First-principles data

transition-state theory on r2SCAN+rVV10 gives the reaction Ru(dmbd)(CO)3 → RuC9H10O3* (in which its C bonds to the surface's N; Ru(dmbd)(CO)3 = tricarbonyl(2,3-dimethylbutadiene)ruthenium) on bare cubic TaN(100), distorted (supercell area 1.54 nm², p_gas = 10 Pa) (remark: this method missed its lab check on sticking probabilities; a structure isn't fully relaxed; includes a rearrangement of the surface; its electronic state is in doubt; the adsorbed molecule has a nearly broken bond; the ideal slab's distortion is peculiar to this cell; with estimated vibrations) a log₁₀ of the Arrhenius prefactor for the surface reaction starting from the adsorbed state, in s⁻¹, at 250 °C of 13.6 and a log10 of the first-order rate constant for reaction of the adsorbed species, in s⁻¹, at 250 °C of -1.4.

transition-state theory on r2SCAN+rVV10 gives the reaction [C5H4N]H* + Hf(NMe2)4 → [C5H4N]Hf(NMe2)3* + HNMe2 (Hf(NMe2)4 = tetrakis(dimethylamido)hafnium) at a full inhibitor layer of pyridine (bound by pyridine → C5H4N* + H*; 2.0 per nm²) on amorphous MoO3 with 4.1 × 10¹⁴ OH/cm² (model of Mo native oxide) (supercell area 1.46 nm², p_gas = 10 Pa) (remark: not checked against measurements; from a constrained structure, not a true saddle; its electronic state is in doubt; one patch of a glass that a learned potential made; with estimated vibrations) a log₁₀ of the Arrhenius prefactor for the surface reaction starting from the adsorbed state, in s⁻¹, at 250 °C of 11.8 and a log10 of the first-order rate constant for reaction of the adsorbed species, in s⁻¹, at 250 °C of 10.2.

transition-state theory on r2SCAN+rVV10 predicts that the reaction Hf(NMe2)4 → HfC8H24N4(H)* (in which the surface's O-H bond parts, with what it took from the surface in brackets; Hf(NMe2)4 = tetrakis(dimethylamido)hafnium) at a full inhibitor layer of benzotriazole (bound by benzotriazole + OH* → C6H4N3* + H2O; 4.2 per nm²), less one molecule per cell, on non-crystalline HfO2 with 6.7 surface OH groups per square nanometer (supercell area 1.19 nm², p_gas = 10 Pa) (remark: not checked against measurements; a higher saddle may lie on the way; an unconfirmed saddle; one patch of a glass that a learned potential made; with estimated vibrations) has a log₁₀ of the Arrhenius prefactor for the surface reaction starting from the adsorbed state, in s⁻¹, at 250 °C of 9.8.

transition-state theory on r2SCAN+rVV10 gives the reaction AlCl3 → AlCl2* + Cl* at a full inhibitor layer of aniline (bound by aniline → C6H6N* + ½ H2; 5.4 per nm²), less one molecule per cell, on clean Cu(111) surface (supercell area 1.48 nm², p_gas = 10 Pa) (remark: not checked against measurements; from a constrained structure, not a true saddle; the top may be a constrained point on the way into the layer; with estimated vibrations) a log₁₀ of the Arrhenius prefactor for the surface reaction starting from the adsorbed state, in s⁻¹, at 250 °C of 13.5 and a log10 of the first-order rate constant for reaction of the adsorbed species, in s⁻¹, at 250 °C of 6.4.

transition-state theory on r2SCAN+rVV10 gives the reaction MoCl5 → MoCl4* + Cl* at a full inhibitor layer of 1,2-ethanedithiol (bound by ethanedithiol + OH* → C2H5S2* + H2O; 2.7 per nm²) on amorphous Al2O3 with 7.2 OH per nm² (1.11 nm² cell, gas at 10 Pa) (remark: not checked against measurements; from a constrained structure, not a true saddle; one patch of a glass that a learned potential made; the slab has a lower form; with estimated vibrations) a log₁₀ of the Arrhenius prefactor for the surface reaction starting from the adsorbed state, in s⁻¹, at 400 °C of 12.0 and a log10 of the first-order rate constant for reaction of the adsorbed species, in s⁻¹, at 400 °C of 2.4.

transition-state theory on r2SCAN+rVV10 gives the reaction [C4H9Si]H* + Ru(EtCp)2 → [C4H9Si]Ru(EtCp)* + EtCpH (Ru(EtCp)2 = bis(ethylcyclopentadienyl)ruthenium) at a full inhibitor layer of butylsilane (bound by SiH3(nBu) → SiC4H10* + H2; 6.3 per nm²), less one molecule per cell, on clean Ru(0001) surface (supercell area 1.57 nm², p_gas = 10 Pa) (remark: not checked against measurements; from a constrained structure, not a true saddle; the reference layer relaxed to a lower form; with estimated vibrations) a log₁₀ of the Arrhenius prefactor for the surface reaction starting from the adsorbed state, in s⁻¹, at 250 °C of 12.8 and a log10 of the first-order rate constant for reaction of the adsorbed species, in s⁻¹, at 250 °C of -68.2.

transition-state theory on r2SCAN+rVV10 gives the reaction Ru(C6H6)(chd) → Ru(C6H6)* + chd (Ru(C6H6)(chd) = (benzene)(1,3-cyclohexadiene)ruthenium) on TiN(111), with a full layer of O in the places of the next N, and H on one O in three (0.93 nm² cell, gas at 10 Pa) (remark: this method missed its lab check on sticking probabilities; crowded by its periodic images; its electronic state is in doubt; with estimated vibrations) a log₁₀ of the Arrhenius prefactor for the surface reaction starting from the adsorbed state, in s⁻¹, at 250 °C of 13.3 and a log10 of the first-order rate constant for reaction of the adsorbed species, in s⁻¹, at 250 °C of -12.6.

transition-state theory on r2SCAN+rVV10 predicts that the reaction Ru(tmm)(CO)3 → Ru(tmm)(CO)2* + CO (Ru(tmm)(CO)3 = tricarbonyl(trimethylenemethane)ruthenium) at a full inhibitor layer of butanethiol (bound by BuSH + OH* → C4H9S* + H2O; 3.8 per nm²), less one molecule per cell, on disordered RuO2 adlayer on Ru(0001) with surface OH coverage of 3.8 per nm² (model of native RuOx on Ru) (supercell area 1.57 nm², p_gas = 10 Pa) (remark: not checked against measurements; a spectator ligand has slipped on or left its metal; an unconfirmed saddle; one patch of a glass that a learned potential made; the reference layer relaxed to a lower form; with estimated vibrations) has a log₁₀ of the Arrhenius prefactor for the surface reaction starting from the adsorbed state, in s⁻¹, at 250 °C of 12.8.

transition-state theory on r2SCAN+rVV10 predicts that the reaction Si3H8 → SiH(SiH3)2* + H* (opening one of the surface's Si-Si bonds) on Si(110), with one H on each top Si atom (1.25 nm² cell, gas at 10 Pa) (remark: this method missed its lab check on sticking probabilities; with estimated vibrations) has a log₁₀ of the Arrhenius prefactor for the surface reaction starting from the adsorbed state, in s⁻¹, at 250 °C of 11.9 and a log10 of the first-order rate constant for reaction of the adsorbed species, in s⁻¹, at 250 °C of -11.4.

transition-state theory on r2SCAN+rVV10 gives the reaction MoCl5 → MoCl4* + Cl* at a full inhibitor layer of ethanol (bound by EtOH → C2H5O* + ½ H2; 5.4 per nm²) on clean Co(0001) surface (supercell area 1.47 nm², p_gas = 10 Pa) (remark: not checked against measurements; from a constrained structure, not a true saddle; the adsorbed precursor is ionized, so this holds only at about one per cell; the top may be a constrained point on the way into the layer; with estimated vibrations) a log₁₀ of the Arrhenius prefactor for the surface reaction starting from the adsorbed state, in s⁻¹, at 400 °C of 12.2 and a log10 of the first-order rate constant for reaction of the adsorbed species, in s⁻¹, at 400 °C of 9.4.

transition-state theory on r2SCAN+rVV10 gives the reaction Si(OH)(OtBu)3 → Si(OH)(OtBu)2* + OtBu* (Si(OH)(OtBu)3 = tris(tert-butoxy)(hydroxy)silane) at a full inhibitor layer of (dimethylamino)trimethylsilane (bound by SiMe3(NMe2) → SiC5H14N* + ½ H2; 2.0 per nm²) on clean W(110) surface (supercell area 1.48 nm², p_gas = 10 Pa) (remark: not checked against measurements; from a constrained structure, not a true saddle; the inhibitors move aside, over an unknown barrier; with estimated vibrations) a log₁₀ of the Arrhenius prefactor for the surface reaction starting from the adsorbed state, in s⁻¹, at 250 °C of 11.5 and a log10 of the first-order rate constant for reaction of the adsorbed species, in s⁻¹, at 250 °C of -50.6.

transition-state theory on r2SCAN+rVV10 gives the reaction Ru(acac)2(CO)2 → Ru(acac)2(CO)* + CO (Ru(acac)2(CO)2 = bis(acetylacetonato)dicarbonylruthenium) at a full inhibitor layer of acetic acid (bound by AcOH + OH* → C2H3O2* + H2O; 0.7 per nm²) on methylated amorphous SiO2 as a model for SiOCH, with 2.8 Si–CH3 nm⁻² and 1.4 OH nm⁻² (supercell area 1.45 nm², p_gas = 10 Pa) (remark: not checked against measurements; crowded by its periodic images; one patch of a glass that a learned potential made; the slab may have a lower form; with estimated vibrations) a log₁₀ of the Arrhenius prefactor for the surface reaction starting from the adsorbed state, in s⁻¹, at 250 °C of 11.7 and a log10 of the first-order rate constant for reaction of the adsorbed species, in s⁻¹, at 250 °C of -9.5.

transition-state theory on r2SCAN+rVV10 gives the reaction Ru(tmm)(CO)3 → Ru(tmm)(CO)2* + CO* (Ru(tmm)(CO)3 = tricarbonyl(trimethylenemethane)ruthenium) at a full inhibitor layer of butylphosphonic acid (bound by BuPO3H2 → PC4H10O3* + ½ H2; 4.8 per nm²), less one molecule per cell, on clean Pt(111) surface (supercell area 1.67 nm², p_gas = 10 Pa) (remark: not checked against measurements; from a constrained structure, not a true saddle; the reference layer relaxed to a lower form; the top may be a constrained point on the way into the layer; with estimated vibrations) a log₁₀ of the Arrhenius prefactor for the surface reaction starting from the adsorbed state, in s⁻¹, at 250 °C of 12.1 and a log10 of the first-order rate constant for reaction of the adsorbed species, in s⁻¹, at 250 °C of -3.9.

transition-state theory on r2SCAN+rVV10 predicts that the reaction Si-H* + Ru(EtCp)2 → Si-Ru(EtCp)* + EtCpH (Ru(EtCp)2 = bis(ethylcyclopentadienyl)ruthenium) on Si0.5Ge0.5(100)(2×1) at 1 ML H coverage (one H on each dimer atom) (supercell area 1.22 nm², p_gas = 10 Pa) (remark: this method missed its lab check on sticking probabilities; a lower path may exist; one random arrangement of the alloy; with estimated vibrations) has a log₁₀ of the Arrhenius prefactor for the surface reaction starting from the adsorbed state, in s⁻¹, at 250 °C of 12.7 and a log10 of the first-order rate constant for reaction of the adsorbed species, in s⁻¹, at 250 °C of -3.0.